Calculated properties

crystal  space group  case  method  remark  result
Cd$_{3}$MgS$_{2}$Se$_{2}$  P3m1  -  MACE-MPA-0 (machine-learned potential)  -  bulk modulus 46 GPa
C$_{2}$Si$_{3}$O$_{10}$  C2  -  r2SCAN  -  volume per atom 15 Å^3/atom
BaMg$_{2}$Bi$_{2}$  P-3m1  -  PBE  -  bulk modulus 32 GPa
LaBiFe2O6  R3  +0.8% biaxial strain in the (0001) plane  PBEsol  doubtful  volume per atom 11 Å^3/atom